At the SCAN level, Al4CuNi5 [P4/mmm, no. 123] shows a DOS within ~0.2 eV of EF of 0.445 states/eV per atom. According to PBEsol+SOC, Co2Fe3 [C2/m] has a DOS within ~0.2 eV of EF of 0.822 states/eV per atom, a largest atomic spin magnetic moment of 2.528 μ_B and a maximum on-site orbital magnetic moment (absolute value) of 0.073 μ_B. At the r²SCAN+rVV10 level, InScLuMg [F-43m, no. 216] shows a DOS within ~0.2 eV of EF of 0.681 states/eV per atom and a mean magnitude of the group velocity on the Fermi surface of 3.485 10⁵ m/s. At the LDA+U level, NiCoTe2O2 [P4mm, no. 99] (+2.4% (001) biaxial strain, out-of-plane dimension fixed) shows a DOS within ~0.2 eV of EF of 0.693 states/eV per atom, a spin polarisation in the vicinity of the Fermi level of -19.64 % and a largest atomic spin magnetic moment of 2.311 μ_B. At the DFT-PBEsol level, FeVF6 [Fm-3m] (remark: not the ground state; doubtful: the cells may be in different spin or electronic states, so their differences needn't come from the stated change) shows a DOS within ~0.2 eV of EF of 1.606 states/eV per atom and a spin polarisation in the vicinity of the Fermi level of 27.03 %. At the sX-LDA level, AlYGe [P-62m, no. 189] shows a DOS within ~0.2 eV of EF of 0.306 states/eV per atom. At the vdW-DF3-opt2 level, La3As2Sb [P-3m1] shows a DOS within ~0.2 eV of EF of 0.148 states/eV per atom. According to hybrid DFT (HSE06), CuMoTi [P4/nmm, no. 129] (biaxially strained by -0.75% in the (100) plane) has a DOS within ~0.2 eV of EF of 0.378 states/eV per atom. According to hybrid DFT (HSE06), YCaSe2 [P4/mmm, no. 123] has a DOS within ~0.2 eV of EF of 0.254 states/eV per atom and a mean magnitude of the group velocity on the Fermi surface of 8.703 10⁵ m/s. According to LDA+SOC, Pt2Ru [I4/mmm, no. 139] has a DOS within ~0.2 eV of EF of 1.355 states/eV per atom and a mean magnitude of the group velocity on the Fermi surface of 3.644 10⁵ m/s. At the WC level, Ti2Zr3Zn [P4/mmm, no. 123] (keeping the MgZr3Ti2 lattice) shows a DOS within ~0.2 eV of EF of 1.373 states/eV per atom. According to AM05, YCoAl5 [P4/mmm] (on the lattice of ScCoAl5) has a DOS within ~0.2 eV of EF of 0.266 states/eV per atom. At the DFT (r2SCAN) level, ZnGaPdLa [R3m, no. 160] shows a DOS within ~0.2 eV of EF of 0.790 states/eV per atom, a mean magnitude of the group velocity on the Fermi surface of 4.171 10⁵ m/s, a direction-averaged Drude plasma frequency of 4.680 eV, a Drude ħω_p (ab-plane component) of 5.246 eV, a ħω_p,c of 3.266 eV and a ⟨ρλ⟩ (orientational average) of 12.25 10⁻¹⁶ Ω m². According to DFT (LDA), Al2RhNb [P4/mmm, no. 123] has a DOS within ~0.2 eV of EF of 0.385 states/eV per atom and a mean magnitude of the group velocity on the Fermi surface of 4.873 10⁵ m/s. According to DFT-PBEsol, Ga2PdLaSi [Imm2, no. 44] has a DOS within ~0.2 eV of EF of 0.257 states/eV per atom, a GH of 47.99 GPa, a Young's modulus (Voigt–Reuss–Hill average) of 125.1 GPa, a Poisson's ratio (Voigt–Reuss–Hill average) of 0.303, a polycrystalline longitudinal elastic wave velocity vl of 4.787 km s⁻¹ and a transverse acoustic velocity vT in polycrystalline form of 2.543 km s⁻¹. At the DFT (r2SCAN) level, InAu2Bi [Pm] (at 8 GPa) shows a DOS within ~0.2 eV of EF of 0.345 states/eV per atom and a mean magnitude of the group velocity on the Fermi surface of 10.62 10⁵ m/s.